{"formula": "WIr3 on InP(001)", "xc": "r2SCAN with HSE06 band edges", "remark": "this method failed its lab check", "electron barrier [eV]": 0.31, "hole barrier [eV]": 1.02}
{"formula": "I4/mmm SrO₂(001)/Fm3̄m K₂PtCl₆(100) junction", "xc": "r2SCAN+rVV10", "work of separation [J/m²]": 0.21, "shortest distance across [Å]": 2.93, "interface dipole [eV]": -0.02}